DFT results

formula & symmetry & system & method & remark & result \\
\hline
monoclinic hafnium oxide & - & pair made of O-site N and Hf-site Zr, charge 0, spin 1/2, on the O site with 3 Hf at a mean 2.08 Å, about C1 symmetry, nucleus: O with 3 Hf at 2.05 to 2.13 Å, 2.79 Å from the atom with the most spin & r2SCAN on HSE06 geometries & this charge is never the stable one; in a test radical the isotropic part was over 25% off the all-electron value & isotropic ¹⁷O hyperfine coupling a -8.95 MHz; axial ¹⁷O hyperfine coupling b (A∥ = a + 2b) -5.46 MHz \\
alpha-Al2O3 & R-3c & Ca on Al's site next to N on O's site, charge -1, spin 1/2, about C1 symmetry, nucleus: O with 3 Al at 1.81 to 1.93 Å and 1 Ca at 2.29 Å, 2.72 Å from the atom with the most spin & DD-PBE0 on HSE06 geometries & - & isotropic ¹⁷O hyperfine coupling a -4.12 MHz; axial ¹⁷O hyperfine coupling b (A∥ = a + 2b) -2.02 MHz; quadrupole coupling eQVzz/h of ¹⁷O 3.32 MHz; net spin on the atom (in its Voronoi cell) 0.010 electrons \\
baddeleyite (zirconia) & - & Zr-site Ni, charge -1, spin 1/2, about C1 symmetry, nucleus: O with 3 Zr at 2.13 to 2.39 Å and 1 Ni at 2.19 Å, 2.19 Å from the atom with the most spin & HSE & - & isotropic ¹⁷O hyperfine coupling a -7.38 MHz; axial ¹⁷O hyperfine coupling b (A∥ = a + 2b) 1.55 MHz; quadrupole coupling eQVzz/h of ¹⁷O -2.88 MHz; field-gradient asymmetry η 0.28; net spin on the atom (in its Voronoi cell) -0.014 electrons; net s spin on the atom (in its PAW sphere) 0.001 electrons \\